Simulation summary

Q: What does r2SCAN meta-GGA give for tetragonal Hf1 Si2 Ta2 Zr1 [I4mm]?
A: The reflectivity (450 nm) is 50 %, the reflectivity (550 nm) is 53 %, the reflectivity (633 nm) is 54 % and the reflectivity (650 nm) is 54 %.